First-principles data

## CoAl(110) on LiYF4(112) (scheelite structure)
r2SCAN+rVV10 with HSE06 band edges results
electron Schottky barrier: 3.79 eV

## Sc₂S₃(001) [Fddd] with a HfN(100) [Fm3̄m] overlayer
r2SCAN+rVV10 with HSE06 band edges results
remark: this method failed a lab check: a barrier's change between two metals on one substrate
electron Schottky barrier: 0.20 eV
hole Schottky barrier: 1.73 eV

## Fm-3m Pd(100) on I4mm BaSrTi2O6(110) [perovskite (100)]
r2SCAN+rVV10 results
d_min (film–substrate): 2.14 Å
interface dipole barrier: 0.59 eV

## CaZn₂As₂(101̄1) [P3̄m1] covered by Cu₂CdGeS₄(010) [Pmn2₁]
r2SCAN+rVV10 results
interface separation energy: 0.46 J/m2
d_min (film–substrate): 2.52 Å
interface dipole barrier: 0.19 eV